DFT results

1. cinnabar mercuric telluride: sX-LDA computed band gap 0.9 eV [experiment: HgTe (F-43m): band gap = 0.0 eV (300 K)]
2. HgZn₃S₂Se₂ in Pm: HSE06 computed band gap 1.8 eV
3. germanium difluoride in P2₁2₁2₁: BEEF-vdW (remark: doubtful: it relaxed to a cell whose proportions differ from the given one's by over 8%) computed band gap 4.3 eV
4. K₂CrOCl₅ in Cm: SCAN computed band gap 1.2 eV